According to HSE06-D3(BJ)//r2SCAN+rVV10, the reaction O-H* + SiH(NMe2)3 → O-Si(NMe2)3* + H2 (first ligand exchange) on amorphous SiO2 with 4.1 × 10¹⁴ OH groups/cm² (1.45 nm² surface cell) (remark: not checked against measurements; one patch of a glass that a learned potential made) has an adsorption energy prior to reaction (negative values indicate binding) of -1.34 eV, a reaction energy from separated reactants to separated products of -1.77 eV, a final-state energy with the by-product desorbed, referenced to the isolated reactants (best site found) of -2.04 eV and a reaction energy from isolated reactants to adsorbed products (before desorption) of -1.62 eV.
At the rev-vdW-DF2 level, layer of I adatoms on the Al-terminated (110) surface of Al3Ta (1.4 nm² surface supercell) (remark: not checked against measurements; at best metastable in rev-vdW-DF2) shows a mean formation energy per adsorbate at 7.2 per nm², against I2(g) of -1.33 eV.
According to optB88-vdW//rev-vdW-DF2, the reaction Ti(N(CH3)2)2(C2H5)Cl* + H* → Ti(N(CH3)2)2Cl* + C2H6* on Al-terminated γ-TiAl(110) (remark: the same calculation in rev-vdW-DF2 missed its lab check) has an Ea relative to separately adsorbed reactants of 1.13 eV.
According to r2SCAN+rVV10, a free-standing (001) slab of polar orthorhombic (Pca21) ZrO2 with 6 cation layers (polar axis c, with 1 × (O added as a peroxide) on each face per 27 Å² cell, faces named by its polarization as cut) (remark: not checked against measurements; the film left that phase as it relaxed, and what it became depends on the search; the k-mesh can miss a band edge) has an IE (positive polar face) of 6.74 eV, an ionization potential of the negatively polarized surface of 6.86 eV, an electron affinity of the positive polar surface of 3.21 eV, an electron affinity (EA) on the face with negative polarisation charge of 3.33 eV and a calculated band gap (counting any surface states) of 3.5 eV.
At the rev-vdW-DF2 level, MoO(NH3)(OH)/β-Mo2N(001) (mixed Mo/N termination) shows a q_Bader(ads) of -0.53 e, an adsorption-induced work function shift Δφ for a surface area of 1.08 nm² per adsorbate of -1.22 eV and a harmonic ν_max of the adsorbate of 3614 cm^-1.
According to DD-RSH-CAM, hafnium-site strontium in HfO2 (hafnium dioxide) (space group Pca21) has a transition level ε(-1/+2) measured from the VBM of 1.52 eV, a transition level ε(-1/+2) measured down from the CBM of 5.58 eV, a transition level ε(-2/-1) measured from the VBM of 1.83 eV and a transition level ε(-2/-1) measured down from the CBM of 5.27 eV.
At the one-shot HSE06 on r2SCAN+rVV10 orbitals and geometries level, a free-standing (011) slab of polar orthorhombic (Pca21) Hf0.5Zr0.5O2 with 8 cation layers (polar axis along [001], Hf and Zr ordered in alternate layers, 1×2 supercell, F⁻ adsorbates (positive face) paired with substitutional F_O (negative face), 1 of each per 75 Å²) (remark: not checked against measurements) shows an energy of the uncleaved crystal above the bulk monoclinic phase (space group P21/c) of 66.1 meV per cation.
According to r2SCAN+rVV10, polar orthorhombic (Pca21) ZrO2 with Sr on 6.25% of the cation sites and compensating vacancies on 3.12% of the O sites ((111) film, εxx = εyy = -2%, single SQS cell (Zr30Sr2O62)) (remark: not checked against measurements) has an a lattice parameter of 5.253 Å, a unit-cell parameter b of 5.042 Å and a unit-cell edge c of 5.113 Å.